When rhombohedral Y3Mn3Zn2N2 in R-3m is calculated with r2SCAN, the density of states within about 0.4 eV of the Fermi level is 0.417 states/eV per atom, the spin polarisation near the Fermi level is -11.45 % and the largest spin moment on one atom is 3.584 μB.

When monoclinic C4HN5 in P2_1/c is calculated with HSE06+D3(BJ), the computed band gap is 5.16 eV.

When Cd3HgTe4 in Fmm2 (+0.75% uniaxial strain along [110]) is calculated with PBEsol (remark: doubtful: it relaxed to a cell whose proportions differ from the given one's by over 8%), the mean electron effective mass is 0.02 electron masses.

When tetragonal CuAgCrO4 in I-4 is calculated with PBEsol, the formation energy is -1.16 eV per atom.

When rhombohedral HgInSbSe in R3m (on the lattice of CdInSbSe) is calculated with PBEsol, the elastic constant C44 is 15.63 GPa, the Poisson's ratio (Hill average) is 0.338, the longitudinal speed of sound in a polycrystal is 3.213 km/s, the transverse speed of sound in a polycrystal is 1.588 km/s and the elastic Debye temperature is 168.0 K.

When orthorhombic CH4N2Te in P2_12_12 is calculated with vdW-DF-cx, the mean electron effective mass is 1.27 electron masses.

We ran PBEsol on monoclinic Au7In2Ga2 in C2/m (-1.5% biaxial strain in the (001) plane) and found that its lattice constant a is 11.84 Å, its lattice constant b is 8.729 Å, its lattice constant c is 4.337 Å, its density is 13.68 g/cm³, its mean distance to the nearest neighbour is 2.626 Å and its shortest distance from Ga to its first shell of neighbours is 2.558 Å.

We ran PBEsol on Hf3Ga2 in P4/mbm and found that its density of states within about 0.2 eV of the Fermi level is 1.036 states/eV per atom.

When tetragonal Na2SiMoN4 in I-4 (+4.5% biaxial strain in the (001) plane, other dimensions held) is calculated with PET-OMAD-S+D3(BJ) (machine-learned potential), the energy relative to the unstrained cell is 29.64 meV/atom and the mean in-plane stress, positive in tension is 7.156 GPa.

We ran PBEsol on Ru3Ag2Co7 in P3m1 and found that its density of states within about 0.4 eV of the Fermi level is 0.984 states/eV per atom, its spin polarisation near the Fermi level is -31.46 % and its largest spin moment on one atom is 1.766 μB.

When Mn2GeCl6 in C2/m (on the lattice of Mn2GeBr6) is calculated with PBEsol+DMFT, the largest lasting moment of a d shell in the paramagnet is 4.886 μB and the largest instantaneous moment of a d shell is 4.897 μB.

When orthorhombic HgZn4S3Se2 in Imm2 is calculated with vdW-DF-cx (remark: doubtful: it includes the strain energy of another functional's geometry), the formation energy is -0.72 eV per atom.

When WOs3 in Pmmn is calculated with r²SCAN+rVV10, the density of states within about 0.2 eV of the Fermi level is 0.761 states/eV per atom.

When rhombohedral Co5In2Ni in R3m (+1% biaxial strain in the (10-10) plane) is calculated with PBEsol, the density of states within about 0.2 eV of the Fermi level is 1.080 states/eV per atom, the spin polarisation near the Fermi level is -64.04 %, the largest spin moment on one atom is 1.862 μB, the energy relative to the unstrained cell is 1.714 meV/atom and the mean in-plane stress, positive in tension is 2.021 GPa.

When Zr2TiS3Se3 in R3 (+0.5% uniaxial strain along [11-20]) is calculated with rev-vdW-DF2 (remark: doubtful: the gap is so narrow that the bands may be crossed or inverted), the computed band gap is 0.14 eV.

We ran MS-B86bl on orthorhombic Ga2Al4AsSb5 in Pmm2 and found that its hole mass (harmonic mean over directions) is 0.152 m_e.